ωB97M-V/SMD//B3LYP-D4 run on aqueous cleavage of the Si-O bond of Si(OH)2-O in the ring Si(OH)2O(Si(OH)2O)3 (a cluster model of SiO2) by HF with H3O⁺, explicit solvation by 3 extra waters, 1 molar etchant in preassociated form, associative channel (remark: this method missed its lab check) finished: gas-phase electronic contribution to ΔG‡ at 25 °C = -94.1 kJ mol⁻¹, continuum solvation contribution to ΔG‡ at 25 °C = 59.6 kJ mol⁻¹, vibrational zero-point term in the activation Gibbs energy at T = 25 °C = 17.0 kJ mol⁻¹, thermal enthalpy contribution to ΔG‡ at 25 °C = -4.1 kJ mol⁻¹, entropic barrier −TΔS‡ at 25 °C = 66.9 kJ mol⁻¹